Computed values

We ran r²SCAN+rVV10 on the reaction N-H* + HfI4 → N-HfI3* + HI (first ligand exchange) on β-Si3N4(0001) with 6.0 NH2 and 6.0 NH per nm² (1.50 nm² cell) (remark: this method missed its lab check on barriers; a lower path may exist; the path ends above the lowest product, and the step's own rise may be far lower) and found that its overall barrier (largest rise from any state to a later one, desorption included) is 1.03 eV.